Calculated properties

1. trigonal Cd2Sb2Te5 [P-3m1, No. 164], +0.75% [11-20] uniaxial strain: DFT-LDA E(ε) − E(0) 0.172 meV atom⁻¹, stress along the uniaxial loading direction (positive for tension) 0.337 GPa
2. orthorhombic LiCH3S3 [Pna21, No. 33]: MACE-MPA-0+D3(BJ) (machine-learned potential) formation energy per atom -0.32 eV/atom
3. GeSb2STe3, 2D slab: DFT (PBE) (remark: doubtful) electron affinity (EA) 5.06 eV
4. trigonal YAgZnP2 [P3m1, No. 156]: DFT (PBEsol) (remark: doubtful: the gap is so narrow that the bands may be inverted) directionally averaged hole effective mass (harmonic mean) 0.160 m_e